Relaxed structures from a DFT study of interstitial O near the interface of monoclinic HfO2(001) on amorphous SiO2

They can include metastable forms and reference structures, such as a clean host or a free molecule. Learned potentials proposed many of the starting structures, and made any amorphous part.

A periodic cell (Hf50O179Si39, charge -1, net moment 1 μB), relaxed in HSE06:
268
Lattice="11.4649 0 0 0.1224 11.5557 0 0 0 26.6217" pbc="T T T"
O 10.533 1.875 0.122
O 0.608 4.087 0.097
O 2.901 8.609 0.148
O 8.005 8.961 0.123
O 3.443 11.292 0.051
O 7.123 6.452 0.154
O 1.175 6.755 0.227
O 6.111 3.997 0.306
O 9.678 5.337 0.439
O 2.816 2.269 0.523
O 0.616 9.339 0.517
O 7.46 0.238 0.675
Hf 5.703 11.328 0.664
Hf 10.007 9.063 0.965
Hf 3.371 6.709 1.124
Hf 0.816 2.246 1.242
Hf 7.669 4.627 1.192
Hf 9.117 0.869 1.419
Hf 4.708 3.139 1.399
O 5.276 6.796 1.386
Hf 0.092 5.596 1.592
Hf 6.896 7.877 1.637
Hf 2.434 10.109 1.564
O 1.223 0.328 1.789
O 8.32 2.758 1.796
O 3.477 4.758 1.753
O 5.819 9.617 1.806
O 10.624 7.376 2.007
O 5.495 1.45 2.394
O 10.133 10.729 2.402
O 0.898 3.789 2.576
O 7.824 6.131 2.641
O 3.277 8.386 2.627
O 10.845 1.763 2.748
O 8.62 8.691 2.71
O 3.914 10.976 2.748
O 6.273 4.072 2.812
O 1.74 6.301 2.775
O 8.196 0.629 3.309
O 3.557 2.829 3.3
O 10.377 5.158 3.267
O 1.254 9.754 3.276
Hf 0.23 0.013 3.65
Hf 7.16 2.356 3.646
Hf 2.634 4.592 3.696
Hf 9.492 7 3.727
O 6.09 7.677 3.651
Hf 4.905 9.32 3.715
Hf 4.015 1.025 4.042
Hf 1.791 7.953 4.146
Hf 8.685 10.336 4.07
Hf 10.869 3.366 4.164
Hf 6.338 5.722 4.187
O 1.96 0.78 4.422
O 4.319 5.459 4.441
O 6.673 10.167 4.397
O 8.869 3.088 4.51
O 11.252 7.584 4.571
O 5.895 1.351 5.048
O 10.567 10.567 5.049
O 1.322 3.634 5.122
O 8.254 5.956 5.197
O 3.673 8.252 5.173
O 11.169 1.479 5.338
O 4.403 10.715 5.333
O 6.618 3.806 5.378
O 2.061 6.085 5.405
O 8.966 8.416 5.367
O 3.622 2.014 5.936
O 1.389 8.991 5.927
O 8.311 11.294 5.937
O 10.519 4.387 5.98
O 5.969 6.554 6.109
Hf 1.619 1.744 6.274
Hf 8.496 4.084 6.342
Hf 10.869 8.643 6.326
Hf 6.311 10.994 6.268
Hf 3.941 6.374 6.358
Hf 9.926 0.434 6.703
Hf 5.342 2.763 6.702
Hf 3.14 9.669 6.733
Hf 0.791 5.078 6.784
Hf 7.717 7.361 6.788
O 2.152 11.449 7.043
O 8.985 2.248 7.128
O 4.343 4.524 7.106
O 6.706 9.131 7.063
O 11.326 6.871 7.233
O 10.899 10.293 7.648
O 6.235 1.064 7.66
O 1.668 3.367 7.721
O 8.595 5.667 7.808
O 4.02 7.972 7.77
O 0.127 1.303 7.948
O 4.803 10.542 7.923
O 7.036 3.645 7.986
O 2.467 5.937 8.031
O 9.37 8.213 8.021
O 8.86 0.106 8.525
O 4.319 2.453 8.548
O 2.035 9.316 8.507
O 11.181 4.727 8.632
O 6.701 7.066 8.697
Hf 7.933 1.889 8.886
Hf 3.34 4.216 8.95
Hf 5.687 8.826 8.918
Hf 1.113 11.124 8.862
Hf 10.251 6.531 9.054
Hf 4.728 0.612 9.271
Hf 9.403 9.848 9.343
Hf 0.182 2.906 9.364
Hf 7.124 5.225 9.429
Hf 2.513 7.569 9.436
O 2.729 0.276 9.659
O 7.41 9.577 9.697
O 5.112 4.922 9.836
O 9.657 2.46 9.866
O 0.55 7.125 9.914
O 6.611 0.857 10.249
O 11.281 10.145 10.202
O 2.043 3.191 10.303
O 8.981 5.412 10.429
O 4.444 7.754 10.384
O 0.486 1.005 10.544
O 7.358 3.31 10.524
O 5.159 10.243 10.501
O 2.849 5.613 10.621
O 9.713 7.942 10.709
O 4.341 1.627 11.066
O 2.132 8.853 11.099
O 8.991 10.96 11.134
O 11.274 3.877 11.253
Hf 2.344 1.22 11.512
O 6.727 6.124 11.505
Hf 9.24 3.64 11.58
Hf 4.725 5.942 11.601
Hf 7.082 10.47 11.581
Hf 0.139 8.274 11.688
Hf 6.151 2.212 11.779
Hf 10.774 11.546 11.82
Hf 3.873 9.478 11.883
Hf 1.58 4.599 12.009
Hf 8.432 7.032 12.341
O 7.536 8.758 12.334
O 3.041 11.152 12.341
O 5.026 3.866 12.471
O 1.481 6.895 12.561
O 11.036 9.853 12.707
O 9.65 1.657 12.797
O 2.559 2.898 12.838
O 7.218 0.682 12.872
O 7.629 3.082 13.034
O 4.027 7.723 12.986
O 9.378 4.939 13.095
O 10.499 7.079 13.138
O 5.478 10.515 13.075
O 0.697 0.658 13.154
O 3.308 5.402 13.249
Si 4.017 3.116 13.523
O 4.797 1.611 13.592
Si 8.26 1.715 13.636
O 0.506 4.795 13.637
Si 2.738 6.893 13.568
Si 10.621 5.601 13.908
Si 5.045 0.061 14.217
O 8.063 6.927 14.321
O 1.62 9.822 14.255
Si 0.826 11.272 14.454
O 3.92 3.532 15.036
O 2.336 7.406 15.051
O 10.794 10.996 15.068
O 3.933 11.061 15.056
O 8.2 1.693 15.261
O 6.14 0.259 15.377
O 10.471 5.442 15.512
Si 1.637 8.794 15.517
O 8.984 9.063 15.563
O 1.513 0.4 15.705
Si 8.2 7.636 15.739
O 0.093 8.619 15.928
Si 10.371 9.735 16.003
Si 6.895 1.391 16.226
Si 2.906 11.126 16.281
O 6.002 2.744 16.445
O 6.74 7.878 16.367
Si 4.609 3.591 16.478
O 2.466 9.599 16.664
O 4.759 5.168 16.775
Si 10.225 5.843 17.049
O 8.939 6.807 16.95
O 3.421 0.323 17.545
O 3.52 2.97 17.484
O 10.261 10.261 17.51
O 11.494 6.648 17.642
O 4.541 7.725 17.597
O 7.221 0.764 17.678
Si 6.059 8.305 17.75
Si 4.123 6.179 17.877
O 6.325 9.884 17.881
O 2.531 6.051 17.992
O 10.046 4.602 18.117
Si 3.084 1.691 18.348
O 1.512 1.701 18.678
Si 7.049 11.073 18.702
Si 1.156 6.386 18.758
O 6.602 7.634 19.134
Si 10.085 10.558 19.07
O 4.802 5.703 19.257
O 10.761 0.354 19.42
O 8.486 10.677 19.355
Si 10.708 4.341 19.604
O 3.995 1.737 19.66
O 0.652 5.144 19.661
O 1.342 7.689 19.674
Si 0.399 1.45 19.83
O 10.771 9.377 19.943
O 5.976 11.403 19.858
O 11.021 2.81 19.966
Si 6.052 6.387 20.006
O 7.247 5.323 20.164
Si 0.75 8.911 20.524
O 1.847 10.113 20.455
Si 4.845 0.811 20.663
O 9.728 4.86 20.774
O 1.202 0.989 21.178
Si 8.261 5.028 21.394
O 3.707 0.007 21.526
O 5.853 1.761 21.47
O 5.453 6.8 21.457
Si 2.23 11.238 21.574
O 7.744 3.645 22.116
O 5.212 4.203 22.06
O 0.583 8.493 22.079
Si 6.263 3.014 22.384
O 8.222 6.338 22.36
Si 5.085 5.726 22.614
O 1.773 10.619 23.015
O 3.634 5.899 23.242
Si 0.793 9.359 23.431
O 6.139 5.891 23.82
Si 7.544 6.663 23.82
O 6.119 2.4 23.884
O 10.833 9.874 23.952
O 7.286 8.197 24.227
O 10.172 0.761 24.329
O 1.903 4.518 24.435
O 11.256 3.055 24.454
O 8.336 10.479 24.485
O 3.546 1.464 24.572
O 1.386 8.444 24.617
Si 3.357 5.156 24.669
O 11.049 5.64 24.797
O 8.529 5.933 24.84
Si 9.86 10.825 24.806
Si 4.879 2.388 24.909
O 4.323 3.888 24.94
Si 0.485 4.366 25.107
Si 11.124 1.667 25.223
Si 7.364 9.442 25.282
O 1.156 1.111 25.666
Si 9.844 6.248 25.686
O 5.992 10.183 25.662
O 3.53 6.16 25.86
Si 2.796 1.092 25.966
O 10.173 7.777 25.991
Si 1.404 8.236 26.216
O 5.214 1.722 26.362
O 10.028 10.82 26.416

A periodic cell (Hf50O179Si39, charge -2), relaxed in HSE06:
268
Lattice="11.4649 0 0 0.1224 11.5557 0 0 0 26.6217" pbc="T T T"
O 10.535 1.883 0.138
O 0.716 4.069 0.085
O 2.882 8.66 0.097
O 7.965 9.096 0.135
O 3.46 11.321 0.053
O 6.141 4.141 0.325
O 7.97 6.526 0.308
O 1.201 6.783 0.276
O 2.833 2.284 0.538
O 0.59 9.344 0.506
O 7.46 0.325 0.611
O 9.766 5.051 0.557
Hf 5.725 11.342 0.643
Hf 9.98 9.027 0.942
Hf 3.418 6.751 1.031
O 5.308 7.008 0.959
Hf 0.832 2.262 1.232
Hf 7.744 4.638 1.252
Hf 9.121 0.859 1.412
Hf 4.763 3.188 1.399
Hf 6.943 7.82 1.536
Hf 2.428 10.118 1.539
Hf 0.096 5.571 1.557
O 1.22 0.327 1.78
O 8.318 2.734 1.848
O 3.58 4.843 1.778
O 5.898 9.672 1.814
O 10.613 7.338 2.012
O 5.497 1.453 2.385
O 10.133 10.736 2.416
O 0.911 3.791 2.574
O 3.279 8.384 2.58
O 7.786 6.09 2.732
O 8.629 8.669 2.721
O 3.907 10.968 2.739
O 10.853 1.766 2.756
O 1.738 6.291 2.806
O 6.257 4.041 2.85
O 8.155 0.583 3.292
O 3.542 2.832 3.266
O 10.401 5.152 3.311
O 1.259 9.749 3.264
O 5.973 7.579 3.505
Hf 0.226 0.004 3.632
Hf 7.17 2.331 3.646
Hf 4.928 9.307 3.65
Hf 2.64 4.609 3.682
Hf 9.506 6.981 3.723
Hf 4.012 1.032 4.011
Hf 1.8 7.946 4.115
Hf 8.694 10.309 4.058
Hf 10.877 3.363 4.16
Hf 6.34 5.698 4.222
O 1.961 0.778 4.417
O 6.689 10.068 4.435
O 8.875 3.065 4.534
O 4.322 5.413 4.492
O 11.259 7.591 4.573
O 5.887 1.328 5.046
O 1.325 3.632 5.123
O 10.568 10.553 5.051
O 8.259 5.942 5.24
O 3.674 8.239 5.152
O 11.173 1.463 5.344
O 4.411 10.704 5.318
O 6.627 3.789 5.41
O 2.062 6.084 5.424
O 8.974 8.399 5.384
O 3.623 2.029 5.919
O 1.397 8.991 5.921
O 8.309 11.303 5.925
O 10.527 4.366 6.004
O 5.97 6.604 6.099
Hf 1.623 1.74 6.259
Hf 10.884 8.636 6.317
Hf 6.308 10.978 6.253
Hf 8.507 4.071 6.353
Hf 3.939 6.373 6.355
Hf 9.925 0.422 6.693
Hf 5.34 2.752 6.699
Hf 3.149 9.663 6.704
Hf 0.796 5.07 6.779
Hf 7.733 7.355 6.801
O 2.164 11.447 7.042
O 8.996 2.236 7.147
O 4.371 4.532 7.135
O 6.732 9.135 7.096
O 11.329 6.863 7.24
O 10.902 10.29 7.65
O 6.237 1.06 7.663
O 1.675 3.365 7.724
O 8.601 5.66 7.834
O 4.024 7.977 7.767
O 4.808 10.538 7.919
O 0.134 1.298 7.951
O 7.047 3.637 8.005
O 2.473 5.934 8.042
O 9.378 8.205 8.037
O 8.854 0.091 8.525
O 4.309 2.439 8.545
O 2.035 9.309 8.498
O 11.187 4.721 8.647
O 6.693 7.052 8.706
Hf 1.119 11.116 8.85
Hf 7.937 1.878 8.887
Hf 3.345 4.212 8.949
Hf 5.692 8.822 8.913
Hf 10.259 6.523 9.056
Hf 4.735 0.604 9.265
Hf 9.405 9.843 9.34
Hf 0.186 2.897 9.359
Hf 7.128 5.216 9.435
Hf 2.516 7.571 9.426
O 2.736 0.26 9.664
O 7.416 9.558 9.717
O 9.662 2.447 9.881
O 5.116 4.905 9.855
O 0.555 7.125 9.92
O 11.281 10.139 10.203
O 6.611 0.847 10.256
O 2.043 3.181 10.305
O 8.98 5.409 10.449
O 4.44 7.746 10.388
O 0.492 0.997 10.542
O 7.364 3.301 10.535
O 5.163 10.236 10.503
O 2.848 5.603 10.629
O 9.717 7.933 10.721
O 4.344 1.627 11.064
O 2.132 8.859 11.098
O 8.992 10.96 11.138
O 11.278 3.87 11.262
Hf 2.349 1.212 11.503
O 6.725 6.125 11.518
Hf 9.244 3.634 11.584
Hf 4.724 5.938 11.602
Hf 7.086 10.46 11.585
Hf 0.142 8.275 11.686
Hf 6.153 2.207 11.78
Hf 10.775 11.545 11.814
Hf 3.871 9.476 11.88
Hf 1.581 4.593 12.007
Hf 8.438 7.025 12.336
O 7.551 8.756 12.351
O 3.05 11.153 12.353
O 5.028 3.858 12.487
O 1.482 6.9 12.564
O 11.044 9.857 12.71
O 9.652 1.649 12.811
O 2.556 2.891 12.833
O 7.218 0.677 12.88
O 7.63 3.078 13.041
O 4.024 7.73 12.996
O 0.698 0.659 13.149
O 9.385 4.931 13.105
O 10.502 7.077 13.146
O 5.482 10.503 13.082
O 3.309 5.405 13.257
Si 4.012 3.101 13.521
O 4.795 1.599 13.593
Si 8.258 1.711 13.642
O 0.516 4.799 13.645
Si 2.738 6.895 13.571
Si 10.627 5.599 13.912
Si 5.043 0.053 14.217
O 8.061 6.917 14.322
O 1.62 9.823 14.258
Si 0.824 11.272 14.446
O 3.883 3.497 15.038
O 2.332 7.409 15.057
O 10.793 11.001 15.065
O 3.933 11.056 15.065
O 8.191 1.696 15.27
O 6.134 0.259 15.382
O 10.47 5.442 15.518
Si 1.636 8.798 15.521
O 8.988 9.061 15.555
O 1.51 0.404 15.699
Si 8.196 7.638 15.73
O 0.093 8.629 15.938
Si 10.368 9.741 16.001
Si 6.881 1.399 16.226
Si 2.9 11.133 16.282
O 5.984 2.752 16.439
O 6.737 7.906 16.35
Si 4.586 3.593 16.47
O 4.724 5.178 16.727
O 2.46 9.607 16.67
O 8.925 6.807 16.947
Si 10.212 5.845 17.05
O 3.408 0.339 17.545
O 3.511 2.986 17.5
O 10.243 10.279 17.502
O 11.476 6.657 17.646
O 4.53 7.734 17.567
O 7.199 0.78 17.685
Si 6.046 8.319 17.732
Si 4.108 6.188 17.844
O 6.299 9.901 17.881
O 2.516 6.067 17.981
O 10.037 4.604 18.117
Si 3.07 1.702 18.357
O 1.497 1.711 18.684
Si 7.028 11.086 18.706
Si 1.143 6.395 18.756
O 6.59 7.641 19.106
Si 10.069 10.57 19.064
O 4.804 5.694 19.205
O 8.469 10.686 19.348
O 10.743 0.368 19.418
Si 10.694 4.354 19.611
O 3.978 1.743 19.669
O 0.643 5.151 19.657
O 1.329 7.7 19.668
Si 0.383 1.46 19.838
O 10.757 9.385 19.928
O 5.963 11.418 19.867
O 11.009 2.822 19.974
Si 6.039 6.388 19.975
O 7.235 5.326 20.123
Si 0.732 8.919 20.522
O 1.828 10.121 20.45
Si 4.828 0.822 20.679
O 9.71 4.886 20.767
O 1.184 0.991 21.183
Si 8.233 5.055 21.376
O 5.406 6.821 21.4
O 3.688 0.009 21.528
O 5.826 1.775 21.488
Si 2.211 11.237 21.581
O 5.197 4.24 22.015
O 7.722 3.665 22.087
O 0.552 8.499 22.07
O 8.142 6.38 22.306
Si 6.237 3.055 22.375
Si 5.034 5.762 22.575
O 1.755 10.606 23.013
O 3.558 5.905 23.146
Si 0.763 9.351 23.434
O 6.057 5.966 23.79
Si 7.523 6.634 23.817
O 6.084 2.488 23.885
O 10.814 9.886 23.952
O 10.185 0.776 24.337
O 1.728 4.67 24.338
O 7.324 8.168 24.29
O 11.197 3.102 24.476
O 8.332 10.502 24.453
O 3.551 1.465 24.575
Si 3.221 5.193 24.581
O 1.344 8.421 24.608
O 8.481 5.753 24.719
Si 9.851 10.846 24.813
Si 4.837 2.454 24.904
O 4.186 3.918 24.881
Si 0.365 4.455 25.139
O 10.857 5.681 25.053
Si 11.116 1.709 25.231
Si 7.356 9.48 25.269
O 5.975 10.232 25.606
O 1.16 1.154 25.665
O 3.431 6.195 25.765
Si 9.474 6.217 25.942
Si 2.8 1.12 25.977
O 10.07 7.742 26.056
Si 1.381 8.24 26.212
O 5.223 1.821 26.357
O 10.016 10.829 26.421

A periodic cell (Hf50O179Si39, charge -2), relaxed in HSE06:
268
Lattice="11.4649 0 0 0.1224 11.5557 0 0 0 26.6217" pbc="T T T"
O 0.862 4.019 0.128
O 2.857 8.64 0.117
O 3.443 11.284 0.058
O 10.532 1.853 0.153
O 8.276 6.291 0.186
O 6.23 4.102 0.322
O 1.19 6.747 0.257
O 2.839 2.234 0.582
O 0.59 9.323 0.597
O 7.471 0.136 0.726
Hf 5.692 11.333 0.742
O 5.355 6.951 0.919
Hf 9.986 9.062 0.967
Hf 3.416 6.742 1.054
Hf 0.82 2.246 1.27
O 9.903 4.428 1.327
Hf 7.883 4.514 1.313
Hf 9.128 0.813 1.443
Hf 4.835 3.205 1.399
Hf 6.952 7.776 1.507
Hf 2.447 10.111 1.55
Hf 11.519 5.496 1.592
O 1.225 0.309 1.794
O 8.15 2.54 1.837
O 3.624 4.831 1.774
O 5.931 9.581 1.799
O 10.498 7.253 1.892
O 5.522 1.433 2.397
O 10.178 10.689 2.418
O 0.967 3.748 2.627
O 3.325 8.383 2.579
O 7.832 6.087 2.674
O 8.622 8.687 2.675
O 4.003 10.966 2.686
O 10.847 1.743 2.774
O 1.804 6.304 2.783
O 6.311 4.026 2.864
O 3.62 2.848 3.31
O 1.35 9.778 3.314
O 8.235 0.557 3.38
O 6.012 7.553 3.48
O 10.692 5.319 3.623
Hf 0.25 0.004 3.653
Hf 7.178 2.282 3.672
Hf 2.662 4.604 3.683
Hf 9.536 6.973 3.727
Hf 4.958 9.28 3.651
Hf 4.029 1.027 4.015
Hf 1.834 7.935 4.111
Hf 8.715 10.268 4.08
Hf 10.9 3.379 4.162
Hf 6.369 5.676 4.204
O 1.986 0.793 4.406
O 6.705 10.056 4.431
O 8.883 3.15 4.461
O 4.351 5.421 4.486
O 11.264 7.776 4.468
O 5.899 1.292 5.062
O 3.714 8.229 5.15
O 10.589 10.553 5.068
O 1.364 3.627 5.153
O 8.279 5.931 5.216
O 11.191 1.458 5.344
O 4.416 10.69 5.303
O 6.633 3.764 5.415
O 2.071 6.087 5.409
O 8.98 8.383 5.37
O 3.643 1.997 5.942
O 1.432 8.937 5.957
O 8.323 11.237 5.967
O 10.548 4.242 6.088
O 5.993 6.581 6.091
Hf 1.635 1.743 6.263
Hf 8.52 4.062 6.347
Hf 3.958 6.367 6.344
Hf 10.907 8.65 6.302
Hf 6.315 10.967 6.256
Hf 9.937 0.415 6.694
Hf 5.35 2.745 6.708
Hf 3.169 9.659 6.704
Hf 0.81 5.053 6.77
Hf 7.744 7.347 6.792
O 2.159 11.433 7.028
O 8.945 2.197 7.099
O 4.374 4.523 7.129
O 6.725 9.112 7.085
O 11.293 6.833 7.17
O 6.245 1.048 7.672
O 1.693 3.354 7.739
O 10.92 10.281 7.652
O 8.611 5.652 7.82
O 4.038 7.967 7.766
O 0.137 1.3 7.949
O 4.818 10.535 7.916
O 7.057 3.634 8.008
O 2.476 5.934 8.03
O 9.384 8.208 8.026
O 8.891 0.099 8.544
O 2.067 9.321 8.511
O 4.331 2.446 8.561
O 11.227 4.74 8.665
O 6.712 7.05 8.706
Hf 1.127 11.115 8.845
Hf 7.941 1.87 8.883
Hf 3.349 4.213 8.946
Hf 5.703 8.815 8.91
Hf 10.264 6.522 9.035
Hf 4.743 0.602 9.264
Hf 9.415 9.835 9.34
Hf 0.197 2.901 9.357
Hf 7.135 5.211 9.43
Hf 2.529 7.57 9.416
O 2.74 0.277 9.652
O 7.42 9.575 9.704
O 5.12 4.911 9.849
O 9.665 2.474 9.854
O 0.556 7.155 9.883
O 11.291 10.14 10.205
O 6.619 0.85 10.258
O 2.052 3.184 10.312
O 8.99 5.417 10.44
O 4.452 7.747 10.385
O 0.493 1.002 10.543
O 7.369 3.303 10.535
O 5.165 10.239 10.5
O 2.849 5.609 10.622
O 9.718 7.943 10.704
O 4.35 1.619 11.068
O 2.141 8.853 11.096
O 8.995 10.956 11.145
O 11.282 3.863 11.266
Hf 2.353 1.216 11.498
O 6.729 6.119 11.509
Hf 9.249 3.639 11.58
Hf 4.728 5.942 11.595
Hf 7.086 10.47 11.579
Hf 0.146 8.286 11.668
Hf 6.156 2.214 11.778
Hf 10.778 11.547 11.813
Hf 3.875 9.479 11.875
Hf 1.584 4.594 12.002
Hf 8.435 7.03 12.318
O 7.54 8.758 12.331
O 3.039 11.151 12.343
O 5.024 3.864 12.481
O 1.478 6.904 12.556
O 11.05 9.857 12.708
O 9.645 1.656 12.808
O 2.553 2.892 12.832
O 7.215 0.684 12.881
O 7.627 3.088 13.041
O 4.027 7.729 12.986
O 9.386 4.938 13.1
O 10.494 7.089 13.126
O 5.473 10.511 13.086
O 0.681 0.66 13.162
O 3.306 5.407 13.249
Si 4.008 3.107 13.517
O 4.795 1.61 13.59
Si 8.252 1.721 13.643
O 0.515 4.806 13.639
Si 2.737 6.898 13.558
Si 10.631 5.616 13.895
Si 5.031 0.065 14.216
O 8.019 6.921 14.295
O 1.617 9.828 14.259
Si 0.801 11.264 14.452
O 3.872 3.5 15.033
O 2.344 7.415 15.046
O 10.773 10.97 15.074
O 3.911 11.092 15.065
O 8.174 1.712 15.272
O 6.12 0.271 15.384
O 10.485 5.503 15.504
Si 1.644 8.8 15.516
O 8.991 9.009 15.584
O 1.475 0.403 15.71
Si 8.139 7.616 15.717
O 0.106 8.61 15.938
Si 10.368 9.706 16.013
Si 6.861 1.415 16.227
O 6.683 7.943 16.319
Si 2.879 11.148 16.284
O 5.963 2.77 16.449
Si 4.559 3.607 16.471
O 4.66 5.199 16.723
O 2.458 9.616 16.667
O 8.796 6.716 16.924
Si 10.14 5.837 17.033
O 3.481 2.999 17.497
O 4.455 7.759 17.507
O 10.249 10.241 17.517
O 3.376 0.352 17.554
O 7.175 0.784 17.683
O 11.31 6.721 17.714
Si 5.975 8.327 17.702
Si 3.983 6.227 17.789
O 2.381 6.131 17.875
O 6.251 9.903 17.896
O 10.02 4.544 18.044
Si 3.045 1.719 18.362
O 1.473 1.738 18.696
Si 1.047 6.428 18.739
Si 7 11.089 18.703
O 6.483 7.609 19.07
Si 10.05 10.569 19.069
O 4.591 5.749 19.196
O 8.447 10.682 19.332
O 10.717 0.378 19.402
Si 10.637 4.344 19.56
O 0.577 5.159 19.628
O 3.965 1.765 19.667
O 1.286 7.704 19.679
Si 0.351 1.471 19.839
Si 5.886 6.369 19.925
O 5.955 11.444 19.877
O 10.967 2.83 19.987
O 7.034 5.233 19.996
O 10.73 9.406 19.97
Si 0.711 8.927 20.543
O 1.81 10.126 20.458
O 9.579 4.904 20.642
Si 4.811 0.844 20.681
O 1.151 0.997 21.183
Si 8.093 5.092 21.22
O 5.301 6.81 21.371
O 3.665 0.03 21.522
O 5.797 1.797 21.51
Si 2.191 11.251 21.582
O 5.1 4.246 22.03
O 7.961 6.526 21.985
O 7.641 3.758 22.07
O 0.555 8.503 22.093
Si 6.178 3.095 22.384
Si 4.99 5.772 22.581
O 1.746 10.626 23.018
O 3.536 5.938 23.191
Si 0.749 9.38 23.447
Si 7.455 6.9 23.513
O 6.126 5.995 23.71
O 6.033 2.563 23.906
O 10.783 9.933 23.902
O 7.074 8.38 24.036
O 8.74 6.379 24.281
O 10.169 0.803 24.351
O 1.564 4.954 24.385
O 11.231 3.123 24.527
O 8.3 10.555 24.459
O 3.539 1.434 24.598
Si 3.144 5.239 24.613
O 1.312 8.472 24.644
Si 9.829 10.863 24.805
Si 4.786 2.465 24.927
O 4.022 3.891 24.881
Si 7.261 9.539 25.203
Si 11.122 1.702 25.256
Si 0.346 4.441 25.279
O 10.623 5.46 25.594
O 5.929 10.308 25.636
O 1.156 1.131 25.667
Si 9.442 6.567 25.703
O 3.473 6.209 25.79
O 10.216 7.955 25.9
Si 2.792 1.095 26.006
Si 1.344 8.226 26.248
O 5.221 1.823 26.365
O 9.999 10.816 26.414
O 7.912 8.912 26.599
